Relaxed structures from a DFT study of interstitial H near the interface of Al2O3 on Ge(001)

They can include metastable forms and reference structures, such as a clean host or a free molecule. Learned potentials proposed many of the starting structures, and made any amorphous part.

A periodic cell (Al52Ge96H5O90, charge +1), relaxed in r2SCAN:
243
Lattice="11.3521 0 0 0 11.3521 0 0.9681 0.4424 29.8057" pbc="T T T"
O 8.53 8.76 0.09
H 2.735 9.532 0.41
Ge 4.417 4.239 0.493
Ge 5.132 10.608 0.508
Ge 2.111 1.994 0.588
Ge 7.529 1.449 0.702
Ge 10.616 4.877 0.734
Ge 1.103 6.536 0.793
Ge 7.491 7.448 0.846
Ge 9.876 9.711 0.898
Ge 6.01 2.955 1.926
Ge 0.325 3.056 1.95
Ge 3.417 0.368 1.96
Ge 3.103 5.755 1.966
Ge 5.9 8.809 2.041
Ge 8.881 5.859 2.111
Ge 0.248 8.468 2.086
Ge 8.804 0.085 2.215
Ge 1.772 10.132 3.258
Ge 10.311 1.575 3.413
Ge 7.369 4.425 3.388
Ge 4.488 7.269 3.36
Ge 1.79 4.329 3.488
Ge 4.706 1.629 3.556
Ge 10.215 7.226 3.646
Ge 7.388 10.024 3.59
Ge 0.384 0.159 4.805
Ge 8.825 2.992 4.807
Ge 5.963 5.868 4.801
Ge 3.108 8.694 4.793
Ge 3.194 2.969 4.93
Ge 0.348 5.758 4.901
Ge 6.025 0.141 4.957
Ge 8.815 8.655 5.004
Ge 1.766 1.538 6.308
Ge 7.453 1.584 6.31
Ge 4.588 4.447 6.282
Ge 10.242 4.374 6.279
Ge 7.371 7.213 6.325
Ge 1.722 7.259 6.269
Ge 4.543 10.066 6.27
Ge 10.286 10.119 6.282
Ge 3.165 0.116 7.718
Ge 8.87 0.168 7.719
Ge 0.304 2.963 7.691
Ge 6.001 3.007 7.694
Ge 3.155 5.848 7.689
Ge 8.828 5.793 7.697
Ge 0.302 8.659 7.698
Ge 5.959 8.664 7.701
Ge 4.584 1.561 9.118
Ge 10.265 1.574 9.147
Ge 1.725 4.407 9.102
Ge 7.43 4.388 9.121
Ge 10.226 7.232 9.127
Ge 4.556 7.253 9.117
Ge 1.725 10.066 9.104
Ge 7.406 10.085 9.106
Ge 3.108 2.944 10.521
Ge 6.005 5.832 10.478
Ge 11.665 5.819 10.549
Ge 3.117 8.65 10.513
Ge 8.798 8.653 10.542
Ge 0.341 11.497 10.516
Ge 6.026 0.171 10.552
Ge 8.823 2.97 10.551
Ge 4.575 4.401 11.827
Ge 4.526 10.088 11.88
Ge 10.24 10.12 11.892
Ge 1.702 1.528 12.015
Ge 7.451 1.568 12.027
Ge 10.267 4.354 11.96
Ge 7.362 7.221 11.966
Ge 1.711 7.277 11.979
Ge 5.942 3.044 13.313
Ge 3.185 5.782 13.257
Ge 8.838 5.785 13.33
Ge 5.879 8.676 13.31
Ge 11.63 8.769 13.355
Ge 3.152 11.436 13.399
Ge 8.962 11.518 13.424
Ge 11.563 2.868 13.462
Ge 1.811 4.316 14.637
Ge 7.365 10.094 14.608
Ge 4.658 1.495 14.732
Ge 10.2 7.31 14.688
Ge 7.454 4.331 14.775
Ge 4.475 7.217 14.755
Ge 1.644 10.159 14.916
Ge 10.127 1.635 15.154
Ge 11.768 5.879 15.828
Ge 6.457 0.495 15.984
Ge 6.259 6.062 15.982
Ge 8.562 8.576 16.032
Ge 3.108 2.792 16.099
Ge 2.77 8.361 16.152
Ge 7.923 2.484 16.371
Ge 0.564 0.439 16.562
O 7.468 7.237 16.674
O 1.492 7.059 16.827
H 11.041 5.187 16.994
O 1.764 1.909 17.08
O 6.36 3.139 17.373
O 9.1 9.498 17.386
H 5.955 11.527 17.38
O 3.567 9.131 17.467
O 3.57 3.554 17.642
O 5.767 5.849 17.71
O 8.688 2.328 18.053
O 11.702 10.995 18.078
O 6.468 9.15 18.186
Al 5.232 4.227 18.387
Al 6.592 7.344 18.533
Al 1.825 3.14 18.559
Al 0.977 6.755 18.585
Al 4.775 9.174 18.678
O 1.665 5.081 18.809
Al 7.027 2.412 18.973
O 11.395 3.051 18.971
Al 8.331 9.368 18.985
O 5.748 1.287 19.227
O 1.256 8.319 19.197
O 10.735 6.205 19.33
O 8.123 7.572 19.392
Al 11.678 9.771 19.372
Al 9.849 2.218 19.52
O 5.049 7.672 19.564
O 6.598 3.956 19.731
O 4.348 4.772 19.822
O 10.044 9.162 19.841
O 4.439 10.389 19.918
Al 11.184 4.573 20.023
O 7.679 10.651 20.043
O 2.475 3 20.214
Al 5.997 11.294 20.214
O 8.085 1.88 20.339
Al 2.689 4.914 20.326
Al 9.764 7.43 20.324
O 10.238 0.689 20.536
O 9.749 3.732 20.673
O 1.337 10.691 20.688
Al 5.601 4.418 21.127
O 2.936 6.563 21.078
Al 3.074 10.467 21.07
Al 4.505 7.48 21.243
O 1.04 4.953 21.285
Al 8.528 11.661 21.331
Al 11.591 0.432 21.629
Al 8.383 3.117 21.591
O 5.629 6.114 21.703
O 11.147 7.372 21.725
O 8.75 6.965 21.82
Al 2.701 2.378 21.856
Al 1.377 6.605 21.92
O 3.419 0.641 22.015
O 3.493 8.978 21.986
O 6.229 11.507 21.996
O 4.548 3.288 22.055
O 6.214 8.501 22.123
O 0.936 1.885 22.307
Al 7.048 6.968 22.285
O 7.245 4.198 22.352
O 8.79 1.664 22.564
O 8.467 10.333 22.667
Al 4.875 0.595 23.061
Al 10.014 7.091 23.052
Al 6.729 9.871 23.1
O 11.224 10.875 23.133
O 2.55 3.237 23.485
O 1.705 6.697 23.587
Al 3.837 9.05 23.732
Al 4.272 3.456 23.798
O 5.08 10.373 23.881
Al 0.864 2.686 24.016
O 7.365 6.429 23.963
Al 9.713 10.237 23.956
Al 7.097 4.567 24.107
O 10.362 5.772 24.232
O 9.969 8.445 24.181
O 4.808 1.828 24.311
Al 8.841 1.819 24.272
O 10.273 2.877 24.428
O 4.415 7.604 24.415
O 5.286 4.759 24.528
Al 1.012 10.888 24.509
O 7.356 2.74 24.603
O 2.557 10.004 24.605
Al 12.112 5.904 24.71
O 7.118 9.12 24.844
O 1.291 1.21 25.013
O 9 11.557 25.003
O 0.859 4.22 25.177
Al 9.923 4.383 25.395
Al 4.901 6.328 25.431
Al 7.63 7.467 25.37
O 11.22 10.047 25.579
O 8.146 4.7 25.686
Al 10.7 8.235 25.933
Al 5.159 1.478 26.048
O 11.995 6.949 26.141
O 6.549 11.725 26.205
Al 6.403 9.968 26.277
Al 3.219 10.137 26.307
O 3.705 0.561 26.428
Al 7.29 3.235 26.355
O 9.027 7.631 26.419
O 6.331 6.887 26.482
O 2.774 3.078 26.634
Al 2.109 1.434 26.658
O 3.774 5.879 26.729
Al 8.374 11.676 26.747
O 5.627 2.989 26.834
O 2.716 8.499 26.929
O 8.481 2.138 26.976
Al 0.917 3.816 26.953
O 10.455 4.017 27.049
O 4.844 9.585 26.966
O 1.694 10.961 27.228
Al 2.116 6.794 27.254
O 7.893 9.956 27.343
Al 11.247 10.55 27.405
O 11.965 2.133 27.487
Al 3.494 4.318 27.6
O 9.984 11.732 27.563
O 10.705 8.89 27.654
Al 10.148 2.257 27.768
O 1.787 5.057 27.862
Al 8.973 8.661 27.949
Al 6.422 6.819 28.287
Al 3.929 8.515 28.274
O 6.254 5.191 28.883
O 2.581 7.317 28.944
O 8.014 7.456 28.921
H 5.555 10.519 29.005
Al 2.054 11.125 28.966
O 2.677 1.349 29.086
O 5.27 7.814 29.063
H 10.999 5.042 29.169
O 11.749 10.779 29.305
O 3.976 3.777 29.376
O 3.229 9.873 29.383
O 9.682 2.583 29.453
O 7.374 0.767 29.661

A periodic cell (Al52Ge96H5O90, charge +1), relaxed in r2SCAN:
243
Lattice="11.3521 0 0 0 11.3521 0 0.9681 0.4424 29.8057" pbc="T T T"
O 8.434 8.799 0.04
Ge 5.045 10.576 0.401
Ge 2.065 1.978 0.52
Ge 4.403 4.23 0.468
Ge 7.503 1.424 0.681
Ge 10.562 4.795 0.683
Ge 1.087 6.392 0.729
Ge 7.435 7.446 0.798
Ge 9.798 9.733 0.815
Ge 3.457 0.425 1.868
Ge 0.302 3.019 1.932
Ge 6.005 2.956 1.901
Ge 11.332 8.204 1.894
Ge 3.084 5.727 1.962
Ge 5.819 8.799 1.965
Ge 8.846 5.849 2.061
Ge 8.775 0.07 2.212
H 1.063 9.407 2.383
Ge 4.465 7.265 3.329
Ge 10.29 1.559 3.4
Ge 7.348 4.425 3.37
Ge 2.016 10.389 3.41
Ge 4.698 1.651 3.54
Ge 1.762 4.304 3.472
Ge 7.327 9.996 3.536
Ge 10.148 7.168 3.685
Ge 0.36 0.197 4.845
Ge 8.81 2.99 4.791
Ge 5.941 5.869 4.784
Ge 3.135 8.681 4.819
Ge 6.01 0.139 4.929
Ge 3.177 2.969 4.925
Ge 0.338 5.734 4.902
Ge 8.762 8.66 4.984
Ge 1.761 1.56 6.338
Ge 7.437 1.578 6.292
Ge 4.574 4.448 6.273
Ge 10.226 4.361 6.281
Ge 7.348 7.208 6.323
Ge 1.699 7.257 6.265
Ge 4.555 10.074 6.286
Ge 10.264 10.101 6.271
Ge 3.157 0.115 7.725
Ge 8.858 0.168 7.706
Ge 0.291 2.973 7.712
Ge 5.989 3.002 7.682
Ge 8.813 5.79 7.691
Ge 3.145 5.85 7.683
Ge 0.282 8.653 7.697
Ge 5.958 8.663 7.715
Ge 4.578 1.563 9.119
Ge 10.252 1.568 9.148
Ge 1.718 4.417 9.109
Ge 7.417 4.383 9.114
Ge 10.211 7.226 9.128
Ge 4.544 7.253 9.118
Ge 1.711 10.062 9.102
Ge 7.405 10.087 9.11
Ge 3.102 2.947 10.521
Ge 8.812 2.969 10.549
Ge 5.996 5.83 10.475
Ge 3.106 8.65 10.514
Ge 8.793 8.654 10.545
Ge 11.683 11.495 10.517
Ge 6.021 0.173 10.553
Ge 11.656 5.823 10.554
Ge 4.57 4.401 11.829
Ge 4.519 10.088 11.878
Ge 10.235 10.118 11.898
Ge 1.696 1.529 12.013
Ge 7.445 1.569 12.029
Ge 10.259 4.352 11.959
Ge 7.354 7.22 11.964
Ge 1.704 7.28 11.984
Ge 5.937 3.046 13.315
Ge 3.18 5.783 13.258
Ge 8.832 5.785 13.328
Ge 5.872 8.676 13.309
Ge 11.627 8.77 13.361
Ge 3.147 11.437 13.398
Ge 8.956 11.519 13.426
Ge 11.559 2.868 13.461
Ge 1.808 4.317 14.637
Ge 7.359 10.094 14.608
Ge 4.657 1.494 14.73
Ge 10.197 7.309 14.689
Ge 7.452 4.332 14.775
Ge 4.473 7.216 14.755
Ge 1.643 10.161 14.919
Ge 10.127 1.637 15.155
Ge 11.766 5.878 15.83
Ge 6.452 0.492 15.988
Ge 6.26 6.065 15.984
Ge 8.561 8.578 16.03
Ge 3.111 2.794 16.098
Ge 2.769 8.362 16.153
Ge 7.919 2.484 16.374
Ge 0.566 0.446 16.564
O 7.47 7.239 16.668
O 1.492 7.059 16.822
H 11.04 5.184 16.995
O 1.768 1.912 17.078
O 6.367 3.139 17.368
O 9.101 9.506 17.378
H 5.941 11.54 17.386
O 3.576 9.132 17.46
O 3.579 3.553 17.638
O 5.772 5.851 17.71
O 8.696 2.327 18.05
O 11.708 10.999 18.077
O 6.471 9.151 18.184
Al 5.24 4.228 18.388
Al 6.594 7.348 18.542
Al 1.833 3.145 18.563
Al 0.988 6.756 18.588
Al 4.778 9.176 18.68
O 1.679 5.084 18.803
Al 7.04 2.411 18.974
O 11.402 3.055 18.968
Al 8.343 9.369 18.984
O 5.767 1.275 19.21
O 1.268 8.325 19.186
O 10.745 6.206 19.325
O 8.133 7.574 19.386
Al 11.691 9.776 19.376
Al 9.861 2.217 19.525
O 5.052 7.675 19.567
O 6.601 3.953 19.724
O 4.357 4.774 19.82
O 10.056 9.161 19.832
O 4.446 10.393 19.916
Al 11.191 4.575 20.025
O 7.694 10.652 20.04
O 2.483 3.002 20.214
Al 6.01 11.291 20.212
O 8.097 1.882 20.338
Al 2.7 4.919 20.328
Al 9.777 7.431 20.323
O 10.251 0.689 20.54
O 9.759 3.734 20.672
O 1.347 10.694 20.688
Al 5.612 4.42 21.128
O 2.948 6.568 21.079
Al 3.085 10.471 21.075
O 1.051 4.959 21.279
Al 4.518 7.49 21.255
Al 8.539 11.659 21.336
Al 11.604 0.433 21.641
Al 8.397 3.116 21.595
O 5.644 6.117 21.694
O 11.16 7.374 21.718
O 8.766 6.967 21.813
Al 2.709 2.381 21.86
Al 1.389 6.608 21.922
O 3.433 0.646 22.013
O 3.502 8.986 21.992
O 6.246 11.514 21.989
O 4.556 3.29 22.05
O 6.231 8.506 22.107
O 0.948 1.888 22.313
O 7.253 4.199 22.342
Al 7.063 6.972 22.277
O 8.805 1.665 22.564
O 8.485 10.334 22.668
Al 4.89 0.597 23.059
Al 10.028 7.094 23.05
Al 6.745 9.868 23.098
O 11.248 10.876 23.144
O 2.561 3.242 23.487
O 1.714 6.694 23.587
Al 3.842 9.06 23.743
Al 4.283 3.456 23.796
O 5.096 10.375 23.873
Al 0.882 2.681 24.033
O 7.382 6.43 23.951
Al 9.735 10.24 23.962
Al 7.107 4.571 24.099
O 10.371 5.775 24.23
O 9.989 8.447 24.176
O 4.816 1.829 24.309
Al 8.852 1.822 24.273
O 10.28 2.88 24.434
O 4.431 7.598 24.378
O 5.3 4.761 24.513
Al 1.032 10.891 24.535
O 7.364 2.744 24.592
O 2.573 10 24.631
Al 12.12 5.907 24.714
O 7.129 9.12 24.831
O 1.301 1.212 25.035
O 9.013 11.561 25.001
O 0.864 4.223 25.178
Al 9.927 4.389 25.395
Al 4.906 6.332 25.41
Al 7.639 7.468 25.36
O 11.218 10.051 25.585
O 8.149 4.701 25.681
Al 10.718 8.242 25.937
Al 5.154 1.474 26.048
O 12.017 6.96 26.139
O 6.56 11.737 26.188
Al 7.289 3.234 26.343
Al 6.403 9.977 26.259
O 3.712 0.561 26.445
O 9.039 7.633 26.405
Al 3.237 10.127 26.35
O 6.334 6.881 26.459
O 2.765 3.063 26.634
Al 2.109 1.414 26.716
O 3.777 5.856 26.689
Al 8.378 11.676 26.739
O 5.622 2.994 26.826
Al 0.921 3.815 26.949
O 8.482 2.142 26.971
O 2.759 8.491 26.959
O 4.872 9.6 26.978
O 10.454 4.032 27.053
Al 2.163 6.803 27.234
O 1.693 10.955 27.233
O 7.894 9.959 27.321
Al 11.261 10.56 27.417
O 11.946 2.143 27.488
Al 3.502 4.309 27.568
O 9.979 11.73 27.575
O 10.704 8.897 27.663
Al 10.144 2.259 27.764
O 1.799 5.055 27.855
Al 8.964 8.666 27.925
Al 6.386 6.818 28.259
Al 3.887 8.608 28.428
O 6.24 5.181 28.863
O 2.574 7.281 28.94
O 7.999 7.436 28.882
H 5.502 10.582 28.859
O 2.626 1.339 29.03
Al 2.136 11.025 28.996
H 10.939 4.947 29.124
O 5.257 7.787 29.078
O 11.764 10.797 29.309
O 3.964 3.767 29.36
O 9.661 2.579 29.454
O 3.275 9.886 29.481
O 7.356 0.735 29.662

A periodic cell (Al52Ge96H5O90, charge +1), relaxed in r2SCAN:
243
Lattice="11.3521 0 0 0 11.3521 0 0.9681 0.4424 29.8057" pbc="T T T"
O 8.492 8.772 0.069
Ge 5.014 10.577 0.377
Ge 2.046 2.006 0.481
Ge 4.397 4.24 0.464
Ge 7.478 1.429 0.666
Ge 10.581 4.887 0.703
Ge 1.077 6.533 0.78
Ge 7.447 7.457 0.811
Ge 9.85 9.728 0.843
Ge 3.385 0.413 1.816
Ge 5.974 2.937 1.901
Ge 0.284 3.05 1.902
Ge 3.067 5.731 1.947
Ge 0.193 8.454 2.021
Ge 5.822 8.818 1.966
Ge 8.847 5.87 2.084
Ge 8.764 0.076 2.181
Ge 1.556 10.351 2.956
Ge 4.527 7.197 3.307
Ge 10.265 1.576 3.377
Ge 7.358 4.4 3.353
Ge 4.643 1.602 3.508
Ge 1.76 4.298 3.457
Ge 7.34 9.997 3.531
Ge 10.188 7.231 3.626
H 2.578 9.491 3.928
Ge 0.333 0.177 4.788
Ge 8.801 2.977 4.785
Ge 5.974 5.82 4.792
Ge 6 0.127 4.902
Ge 3.166 2.949 4.906
Ge 0.312 5.729 4.86
Ge 3.321 8.43 5.032
Ge 8.77 8.645 4.973
Ge 1.754 1.52 6.291
Ge 7.427 1.56 6.28
Ge 10.224 4.349 6.263
Ge 4.573 4.415 6.264
Ge 1.658 7.173 6.316
Ge 7.363 7.19 6.316
Ge 4.593 10.079 6.325
Ge 10.255 10.097 6.251
Ge 8.854 0.153 7.698
Ge 0.29 2.941 7.681
Ge 5.989 2.982 7.68
Ge 3.153 5.795 7.71
Ge 8.821 5.772 7.688
Ge 5.982 8.631 7.734
Ge 0.271 8.653 7.696
Ge 3.141 11.455 7.723
Ge 4.576 1.545 9.116
Ge 10.247 1.557 9.136
Ge 1.707 4.37 9.113
Ge 7.417 4.368 9.109
Ge 4.544 7.231 9.123
Ge 10.211 7.211 9.126
Ge 1.709 10.045 9.104
Ge 7.417 10.075 9.119
Ge 3.103 2.921 10.528
Ge 8.812 2.957 10.545
Ge 5.999 5.812 10.479
Ge 11.657 5.804 10.549
Ge 3.106 8.634 10.514
Ge 11.678 11.484 10.511
Ge 6.019 0.157 10.553
Ge 8.798 8.636 10.552
Ge 4.568 4.384 11.829
Ge 4.519 10.074 11.879
Ge 10.237 10.107 11.899
Ge 1.693 1.509 12.016
Ge 7.444 1.557 12.027
Ge 10.258 4.339 11.957
Ge 7.355 7.206 11.967
Ge 1.704 7.262 11.981
Ge 5.938 3.033 13.316
Ge 3.181 5.771 13.259
Ge 8.835 5.774 13.33
Ge 5.873 8.664 13.31
Ge 11.63 8.758 13.36
Ge 3.146 11.422 13.401
Ge 8.957 11.51 13.426
Ge 11.559 2.858 13.461
Ge 1.807 4.307 14.638
Ge 7.359 10.086 14.608
Ge 4.655 1.483 14.732
Ge 10.198 7.3 14.69
Ge 7.45 4.325 14.775
Ge 4.471 7.207 14.757
Ge 1.639 10.151 14.922
Ge 10.124 1.633 15.155
Ge 11.767 5.87 15.832
Ge 6.453 0.485 15.989
Ge 6.261 6.06 15.985
Ge 8.561 8.572 16.03
Ge 3.11 2.786 16.101
Ge 2.768 8.355 16.155
Ge 7.914 2.482 16.377
Ge 0.564 0.443 16.565
O 7.471 7.234 16.667
O 1.492 7.053 16.823
H 11.04 5.175 16.995
O 1.766 1.908 17.08
O 6.366 3.139 17.366
O 9.101 9.504 17.376
H 5.949 11.535 17.39
O 3.579 9.131 17.456
O 3.577 3.551 17.638
O 5.77 5.851 17.711
O 8.694 2.328 18.05
O 11.703 11 18.078
O 6.47 9.151 18.181
Al 5.237 4.228 18.39
Al 6.591 7.348 18.543
Al 1.831 3.147 18.566
Al 0.987 6.758 18.59
Al 4.778 9.178 18.68
O 1.677 5.086 18.805
Al 7.038 2.413 18.976
O 11.401 3.057 18.969
Al 8.343 9.371 18.983
O 5.766 1.276 19.207
O 1.268 8.33 19.182
O 10.744 6.209 19.324
O 8.132 7.575 19.384
Al 11.689 9.779 19.378
Al 9.859 2.219 19.527
O 5.051 7.678 19.567
O 6.597 3.955 19.721
O 4.354 4.778 19.82
O 10.054 9.164 19.83
O 4.445 10.396 19.915
Al 11.191 4.578 20.026
O 7.693 10.655 20.038
O 2.483 3.006 20.215
Al 6.009 11.293 20.212
O 8.095 1.887 20.34
Al 2.699 4.922 20.33
Al 9.776 7.434 20.322
O 10.249 0.693 20.54
O 9.758 3.738 20.672
O 1.345 10.699 20.687
Al 5.612 4.426 21.128
O 2.946 6.574 21.078
Al 3.084 10.478 21.076
O 1.05 4.963 21.28
Al 4.515 7.496 21.256
Al 8.535 11.664 21.338
Al 11.603 0.44 21.641
Al 8.397 3.12 21.598
O 5.643 6.124 21.692
O 11.159 7.38 21.715
O 8.764 6.973 21.811
Al 2.708 2.387 21.863
Al 1.388 6.613 21.923
O 3.433 0.652 22.011
O 3.501 8.992 21.991
O 6.248 11.523 21.987
O 4.556 3.297 22.052
O 6.23 8.513 22.104
O 0.947 1.896 22.313
O 7.251 4.207 22.337
Al 7.061 6.979 22.275
O 8.805 1.67 22.565
O 8.485 10.34 22.669
Al 10.027 7.104 23.049
Al 4.892 0.605 23.057
Al 6.745 9.873 23.1
O 11.249 10.886 23.144
O 2.56 3.252 23.486
O 1.712 6.706 23.586
Al 3.84 9.069 23.743
Al 4.281 3.464 23.799
O 7.379 6.439 23.948
O 5.097 10.382 23.869
Al 0.879 2.694 24.035
Al 9.737 10.249 23.965
Al 7.102 4.581 24.095
O 10.37 5.787 24.228
O 9.986 8.455 24.174
O 4.815 1.835 24.308
Al 8.85 1.832 24.275
O 10.277 2.893 24.431
O 4.43 7.607 24.377
O 5.295 4.772 24.516
Al 1.03 10.906 24.539
O 7.361 2.756 24.584
O 2.571 10.013 24.627
Al 12.119 5.922 24.716
O 7.129 9.124 24.83
O 1.3 1.228 25.037
O 9.009 11.57 24.999
O 0.859 4.236 25.176
Al 9.923 4.402 25.391
Al 4.902 6.345 25.415
Al 7.638 7.471 25.361
O 11.207 10.065 25.579
O 8.144 4.714 25.675
Al 10.713 8.254 25.933
Al 5.156 1.48 26.048
O 12.012 6.976 26.139
O 6.559 0.389 26.187
Al 7.287 3.246 26.337
Al 6.406 9.981 26.259
Al 3.234 10.141 26.346
O 3.71 0.573 26.446
O 9.038 7.638 26.406
O 6.333 6.89 26.463
O 2.758 3.085 26.633
Al 2.107 1.433 26.723
O 3.771 5.88 26.698
Al 8.376 11.685 26.737
O 5.627 2.998 26.823
Al 0.909 3.834 26.949
O 8.482 2.152 26.956
O 2.751 8.507 26.959
O 4.87 9.603 26.965
O 10.444 4.051 27.051
Al 2.148 6.826 27.249
O 1.684 10.968 27.218
O 7.897 9.964 27.324
Al 11.253 10.574 27.417
O 11.935 2.162 27.484
Al 3.481 4.337 27.567
O 9.973 11.744 27.576
O 10.703 8.909 27.657
Al 10.135 2.276 27.762
O 1.786 5.078 27.855
Al 8.969 8.67 27.927
Al 6.389 6.83 28.264
Al 3.886 8.621 28.419
H 5.54 10.53 28.83
O 6.255 5.194 28.874
O 7.998 7.458 28.892
O 2.613 1.361 28.988
O 2.562 7.315 28.958
Al 2.131 11.041 28.976
H 10.97 5.051 29.135
O 5.25 7.795 29.075
O 3.957 3.791 29.341
O 11.765 10.805 29.299
O 9.636 2.596 29.447
O 3.29 9.919 29.457
O 7.329 0.739 29.65
